Computed values

Q: What does r²SCAN give for trigonal Nb<sub>12</sub>Ga<sub>6</sub>BC<sub>5</sub> (space group P-31m, No. 162)?
A: The volume per atom is 15 Å^3/atom.

Q: What does HSE give for tetragonal Rb<sub>2</sub>MgCl<sub>2</sub>I<sub>2</sub> (space group I4/mmm, No. 139)?
A: The volume per atom is 35 Å^3/atom.

Task: estimate the r2SCAN+D3(BJ)-ATM result for Ba5SrS6 (space group C2/m).
Answer: volume per atom 32 Å^3/atom

Task: estimate the PET-OMat-S+D3(BJ) (machine-learned potential) result for cubic BaSrAgSb (space group F-43m, No. 216).
Answer: volume per atom 33 Å^3/atom

Task: estimate the vdW-DF3-opt1 result for tetragonal RuPt (space group P4/mmm, No. 123).
Answer: volume per atom 14 Å^3/atom

Q: What does r²SCAN give for Ga2Si2O7 (space group C2/m)?
A: The volume per atom is 10 Å^3/atom.

Q: What does r²SCAN give for monoclinic PtCuAg<sub>4</sub> (space group C2/m, No. 12)?
A: The volume per atom is 16 Å^3/atom.

Q: What does GGA-PBEsol give for monoclinic ZnInAl<sub>10</sub> (space group C2/m, No. 12)?
A: The volume per atom is 17 Å^3/atom.

Q: What does PET-OMat-S (machine-learned potential) give for Li4BaBi2 (space group R-3m)?
A: The volume per atom is 26 Å^3/atom.

Q: What does GGA-PBEsol give for triclinic Co<sub>7</sub>RhZn<sub>4</sub>B<sub>4</sub> (space group P1, No. 1)?
A: The volume per atom is 10 Å^3/atom.

Task: estimate the AM05 result for trigonal CaBi<sub>2</sub>O<sub>6</sub> (space group P-31m, No. 162).
Answer: volume per atom 15 Å^3/atom

Q: What does EAM (force field) give for orthorhombic Co<sub>2</sub>Pt<sub>2</sub>Cu (space group Imm2, No. 44)?
A: The volume per atom is 13 Å^3/atom.

Q: What does GGA-PBEsol give for InFeGa (space group Cmcm)?
A: The volume per atom is 17 Å^3/atom.

Q: What does PET-OMat-S (machine-learned potential) give for trigonal CoAg<sub>2</sub>Cu<sub>3</sub> (space group P-3m1, No. 164)?
A: The volume per atom is 14 Å^3/atom.

Task: estimate the r²SCAN result for tetragonal CdSiSb<sub>2</sub> (space group I-42d, No. 122).
Answer: volume per atom 30 Å^3/atom

Task: estimate the SevenNet-l3i5 (machine-learned potential) result for CdZn5Se4S2 (space group P31m).
Answer: volume per atom 23 Å^3/atom